DFT results

r2SCAN molecular dynamics gives the recoil ejection of F from the surface of hydroxylated m-HfO2 (-111) with 2.3/nm² terminal OH and 2.3/nm² bridging OH, subsequently modified by replacing OH with F (3.1/nm²) (T = 0 K, cell area A = 1.31 nm², E_recoil = 8.337 eV, outward and ⊥ surface, F bound to 2 substrate Hf atoms, height −1.11 Å relative to the topmost atom, single trajectory) (remark: the fragment may still share charge with the slab where its flight was stopped) a force pulling the F atom back toward the surface at 59.38 fs of 0.41 eV/Å.